Simulation summary

r2SCAN+rVV10 run on ordered Cd0.875Zn0.125Te [F-43m, cubic] finished: energy of formation = -0.5 eV/atom
r2SCAN+rVV10 run on hexagonal sodium carbonate finished: density = 2.50 g/cm³, energy above competing phases = 33 meV/atom, cohesive energy = 4.96 eV/atom; vs experimental value: Na2CO3 (C2/m): density 2.53 g/cm³ (specific gravity), cohesive energy 2809.5 kJ/mol (298 K)
r2SCAN meta-GGA run on AgLu12O48Y11(10-1) surface [Cm, monoclinic] (remark: may be polar) finished: surface energy = 1.1 J/m2
r2SCAN meta-GGA run on Ag2CdGeSe2Te2(210) surface [C2, monoclinic] finished: surface energy = 0.3 J/m2